Computed values

According to r2SCAN molecular dynamics, one impact of a neutral 6.8 eV Xe atom on clean (111) surface of platinum (incident at 30° from the normal, on a line that passes 0.61 Å from Pt at the top and 0.42 Å from Pt 2.3 Å below the top, slab at 0 K, depths below the host's highest atom, negative above it) (remark: one trajectory, not a mean) has an instantaneous slab kinetic energy (t = 346.2 fs) of 2.20 eV.
According to HSE06 (partly with r2SCAN force constants) + T-matrix and Boltzmann transport, an O$_{i}$ center in GaN (defect charge +1, spin moment 1 μ$_B$, n$_{def}$ = 1×10²⁰ cm⁻³, scattering by free carriers excluded, direction-averaged) (remark: the same calculation in r2SCAN missed its lab check on dopants that give free carriers; the defect's scattering is probably a little low; leaves out scattering by the defect's spin or reorientation; from a small supercell, whose images affect the defect strongly) has a LTC at room temperature with the defect modelled as massless and altering only the interatomic force constants of 150 W/m-K.
According to HSE06 + Boltzmann transport with a constant mean free path, Y$_2$Ru$_3$Ge$_5$ (space group Ibam) (at the r2SCAN equilibrium geometry, lattice constants ordered c < a < b) (remark: the same calculation in r2SCAN missed its lab check; this method found a gap on its coarse mesh, which may be false; the mean Hall coefficient's sign depends on the scattering that is assumed; so anisotropic that a polycrystal's value can lie far from the mean) has a low-field ordinary Hall constant at 295 K for a field applied along the a direction (positive if hole-like) of -48.5 ×10⁻¹⁰ m³/C, an ordinary low-field Hall coefficient R$_H$ for B ∥ b at 295 K (negative for electrons) of 2.86 ×10⁻¹⁰ m³/C, a normal Hall coefficient at 295 K in a weak magnetic field parallel to c (negative for n-type conduction) of -5.79 ×10⁻¹⁰ m³/C and a 295 K ordinary Hall coeff. (low field, avg. over directions, − for electrons, + for holes) of -17.1 ×10⁻¹⁰ m³/C.
At the rev-vdW-DF2//r2SCAN+rVV10 level, the reaction Hf(NEtMe)4 → C12H31HfN4* + H* (by C-H scission; Hf(NEtMe)4 = tetrakis(ethylmethylamido)hafnium) at a full inhibitor layer of butanethiol (bound by BuSH → C4H9S* + ½ H2; 6.1 per nm²), less one molecule per cell, on bare Cu(111) (1.48 nm² cell) (remark: not checked against measurements; a surface atom is drawn up, over an unknown barrier) shows a reaction energy to the adsorbed products, relative to the separated reactants of 1.54 eV.
At the r2SCAN-D4//ωB97X-D3(BJ) level, the gas-phase dissociative ionization e⁻ + Ti(OtBu) → Ti⁺ + OtBu + 2 e⁻ (remark: not checked against measurements; a ground state's spin is unsure) shows a thermochemical reaction threshold ΔE(0 K) of 10.50 eV.
At the hybrid DFT (HSE06) level, substitutional defect C_S in an unsupported GaS sheet one monolayer thick (remark: such values missed their lab check) shows a trap level E$_t$ − E$_v$ (0/1+) of 0.20 eV, a donor ionization energy (0/1+) of 3.04 eV, a charge-state transition energy E(+1/0) on the absolute vacuum scale of -6.58 eV, an acceptor ionization energy (1-/0) of 1.86 eV, a trap depth E$_c$ − E$_t$ (1-/0) of 1.37 eV and a charge-state transition energy E(0/-1) on the absolute vacuum scale of -4.91 eV.
At the HISS level, vacant O site near the boundary between SiO$_2$ and GaN(1$\bar{1}$00) (interface 2, depth 4.3 Å into a-SiO$_2$, 2 silicon neighbors) (remark: one site in one model; a metastable level in HSE06; not converged with the cell's size; the same calculation in HSE06 missed its lab check) shows a Fermi level position above the GaN VBM where the stable charge state changes between +2 and +1 of 3.20 eV.
According to RPBE//rev-vdW-DF2, bond scission in TiBr$_2$* yielding TiBr* + Br* on Si-terminated TiSi(210) (axes chosen so that b < c < a) (remark: the saddle has no imaginary mode on a rigid slab; the top lies below the separated reactants or products) has an activation barrier relative to the adsorbed reactant of 0.95 eV.
According to r2SCAN+rVV10//PBE0-D3(BJ), the gas-phase reaction cyclo[CH2CH2CH2CHCH] → CpH + H2 (remark: not checked against measurements) has a reaction enthalpy Δ$_r$H at T = 298 K of 99.1 kJ mol⁻¹.
At the DFT (r2SCAN) level, bcc Mo(100) roughened by a two-layer-high mound of about one monolayer of its own atoms (cell cross-section parallel to the surface: 159 Å²) (remark: not checked against measurements; the bare face reconstructs in this cell) shows a fraction of reflected electrons with conserved in-plane wavevector of 0.35 and an electron band-switching probability on reflection of 0.46.
At the HSE06 on r2SCAN geometries level, an O atom (bonded to 4 In; to 3 In without the defect; 3.77 Å from the defect) at interstitial H (charge -1; as a hydroxyl; nearest metals In at 2.5 Å, In at 2.6 Å, In at 2.6 Å, In at 2.7 Å and In at 3.0 Å) in amorphous indium-zinc oxide (5:1 In:Zn) (remark: such values missed their lab check; a learned potential made the glass; it may ionize in a larger cell; metals trap two of the electrons, and in HSE06 such forms are almost never as stable as charge +1; includes a lasting rearrangement of the glass) shows an electric quadrupole coupling constant C_Q of the O-17 nucleus of 1.48 MHz.
According to HSE06 on r2SCAN geometries, a Ga atom (bonded to 5 O at 1.86 to 2.09 Å) in amorphous In-Ga-Zn oxide (In:Ga:Zn = 2:1:1) (defect-free, quenched sample 7) (remark: such values missed their lab check; a learned potential made the glass) has a ⁷¹Ga quadrupolar coupling constant C_Q of -18.0 MHz.
According to r2SCAN-D4//ωB97X-D3(BJ), the gas-phase reaction MoH2Cp2 + SiCl(OSiH3)3 → MoH2CpCl + Si(OSiH3)3(cyclo[CHCHCHCHCH]) (second reactant: a molecular model of a chloride; surface modeled: silica) (remark: not checked against measurements) has an enthalpy change of the reaction at 298 K of 184.2 kJ mol⁻¹.
At the rev-vdW-DF2 level, acac* + NH$_3$* → Hacac* + NH$_2$* on Ru(10$\bar{1}$1) (Hacac: acetylacetone (enol), acac: acetylacetonate) (remark: not checked against measurements) shows a reaction energy with each species adsorbed separately of 0.40 eV.
According to ωB97M-V//ωB97X-D3(BJ), the breakup of the free Y(NH$_2$)⁺ cation into a neutral Y atom and the fragment ion NH$_2$⁺ (remark: not checked against measurements; an atom's spin-orbit lowering may be too small) has a dissociation energy at 0 K of 9.27 eV.
At the r2SCAN+rVV10 level, Hf$_{0.5}$Zr$_{0.5}$O$_2$ in the monoclinic P21/c phase with cation-site fractions of 6.25% Ga and 6.25% Sc and a compensating O-site vacancy fraction of 3.12% (fully relaxed, single Hf$_{14}$Zr$_{14}$Ga$_2$Sc$_2$O$_{62}$ SQS) shows a mean atomic charge of Ga from Bader analysis of 2.01 e, a mean atomic charge of Hf from Bader analysis of 2.71 e, a mean atomic charge of Zr from Bader analysis of 2.68 e, a mean atomic charge of Sc from Bader analysis of 2.10 e and a mean atomic charge of O from Bader analysis of -1.35 e.